formula & space group & case & method & remark & result \\
\hline
clean Si(001)-2×1 with rebonded SB steps & - & reaction H2O(g) → OH* + H* (dissociative adsorption) at two neighbouring rebonded atoms at a step's foot (bare Si and bare Si), 4.73 nm² cell & transition-state theory on HSE06-D3(BJ)//r2SCAN+rVV10 & r2SCAN+rVV10 missed its lab check on barriers; the steps were kept buckled, though a level form with spins is lower in some methods & log10 k$_{ads}$→TS (k in s⁻¹) at 400 °C 12.0; log10 k$_{ads}$→TS (k in s⁻¹) at 600 °C 12.1; log10 k$_{ads}$→TS (k in s⁻¹) at 800 °C 12.2; log10 k$_{ads}$→TS (k in s⁻¹) at 1000 °C 12.3 \\
c-In$_{2}$O$_{3}$ & - & C$_{\mathrm{O}}$–Zn$_{\mathrm{In}}$ center, charge +3, C1 symmetry, local vibrational mode: the highest of 3, mainly a stretch of O-C & r2SCAN meta-GGA & its lab check passed, but had no case like this & change in harmonic wavenumber when the defect's carbon-12 atom is replaced by carbon-13 -34.9 1/cm; harmonic isotopic shift on replacing ¹⁶O with ¹⁸O at a site 1.28 Å from the defect's C -16.6 1/cm \\
ZnGaInO$_{4}$ & P2/m, monoclinic & Al$_{\mathrm{Ga}}$–H$_{\mathrm{i}}$ center, Ga and Zn ordered in rows, charge +1, C1 but nearly Cs symmetry, local vibrational mode: the 2nd highest of 4, a bend or wag of H across its bond to O & r2SCAN meta-GGA & - & harmonic isotopic shift on replacing ¹⁶O with ¹⁸O at a site 0.97 Å from the defect's H -2.7 1/cm \\
AlRu & Pm-3m, cubic & freestanding NW (wire axis ∥ [111], D = 1.56 nm), 74 atoms per unit cell, composition Al$_{37}$Ru$_{37}$ & r2SCAN meta-GGA & this method missed its lab check on elements' work functions; magnetic here, unlike the bulk, perhaps spuriously & WF 4.67 eV \\
polar orthorhombic (Pca21) Hf0.5Zr0.5O2 with Sc on 12.5% of the cation sites and Ta on 12.5% of the cation sites & - & stress-free, one quasi-random Hf12Zr12Sc4Ta4O64 cell, uniform polarization reversal with oxygen crossing the cation planes, through Pbcm & DFT-LDA & not checked against measurements & polarization switching barrier 139.5 meV per formula unit; energy of the polarization-reversed state with respect to the starting state, for a fixed dopant arrangement 0.3 meV per formula unit; ferroelectric polarization P$_{s}$ along c, half of the total reversal 2P_s 67.0 μC/cm² \\
monoclinic (P21/c) HfO2 with Ba on 3.12% of the cation sites and compensating vacancies on 1.56% of the O sites & - & clamped to the polar phase's (111) plane at +3% biaxial strain, in its own lowest orientation, one quasi-random Hf31BaO63 cell & r2SCAN+rVV10 & not checked against measurements & computed band-gap energy (counting any defect levels) 4.52 eV \\
bare W(110) & - & reaction [CH2O]* + Mo(NtBu)2(NMe2)2 → NMe2* + [CH2O]Mo(NtBu)2(NMe2)* (Mo(NtBu)2(NMe2)2 = bis(tert-butylimido)bis(dimethylamido)molybdenum) at a full inhibitor layer of trimethoxy(propyl)silane (bound by Si(nPr)(OMe)3 → SiC5H13O2* + CH2O* + ½ H2; 2.0 per nm²), less one molecule per cell,, 1.48 nm² cell & optB88-vdW//r2SCAN+rVV10 & not checked against measurements; an unconfirmed saddle; the reference layer relaxed to a lower form & energy of the transition state with respect to the separated reactants -0.70 eV; energy barrier with respect to the adsorbed state 0.94 eV \\
additional germanium atom in the amorphous Si$_{3}$N$_{4}$ matrix & - & charge state 0, averaged over cells & r2SCAN meta-GGA & not checked against measurements; a learned potential made the glass; the guest binds to a flaw of the glass in some cells; a lower path may be missing & barrier to diffuse 10 Å from its lowest-energy site 4.37 eV \\
amorphous In-Ga-Zn-O (In:Ga:Zn = 1:2:1) & - & O atom (bonded to 2 Ga and 2 Zn; 3.65 Å from the defect) at an O vacancy holding one H (charge -1; as H on metal; the missing O was bonded to 1 In, 2 Ga and 1 Zn; nearest metals Ga at 1.8 Å, In at 2.0 Å, In at 2.2 Å, Zn at 2.5 Å and In at 3.2 Å) & r2SCAN meta-GGA & not checked against measurements; a learned potential made the glass; the structure isn't a minimum in HSE06; metals trap two of the electrons, and in HSE06 such forms are almost never as stable as charge +1; without the cell's charged background, about 0.2 eV higher per unit of positive charge; with the core hole its sign may differ & O 1s BE shift (initial state only) vs. mean O BE of the defect-free film 0.19 eV; initial-state O 1s core-level binding energy shift relative to the same atom in the defect-free structure -0.32 eV \\
CH$_{2}$ adsorbed on the clean Co(0001) surface & - & coverage 1.19 × 10¹⁴ cm⁻², molecular state & RPBE & the same calculation in r2SCAN+rVV10 missed its lab check & ΔE$_{ads}$ (negative means binding) -3.55 eV \\
COH* → OH* + C* on O-precovered Ru(0001) (9.8 O/nm²) & - & in-plane cell area 1.02 nm² & r2SCAN+rVV10//rev-vdW-DF2 & the same calculation in rev-vdW-DF2 missed its lab check on clean surfaces' barriers; the barrier may be too high, as the path starts above the reactants' lowest state & E$_{a}$ from the adsorbed reactant 2.19 eV; E$_{TS}$ − E(separately adsorbed products) 1.25 eV; transition-state energy relative to that on the clean surface, both referenced to the gas phase 1.51 eV \\
fragmentation of gaseous NbO(NH$_{2}$)$_{2}$⁺ to Nb(NH$_{2}$)$_{2}$⁺ and a neutral O atom & - & - & ωB97M-V//ωB97X-D3(BJ) & not checked against measurements & energy of dissociation at 0 K 7.02 eV \\